Within r²SCAN+U shifted to the HSE06 gap, Fe7(HPO4)4(PO4)2 [P-1] is found to have an onset of direct absorption at 1 per μm of 3.98 eV, a calculated onset above band gap of 0.39 eV, an onset of direct absorption at 10 per μm of 6.45 eV, a direct absorption at 589 nm of 0.00 per μm and an efficiency of an ideal solar cell 0.5 μm thick by direct absorption of 0.1 %.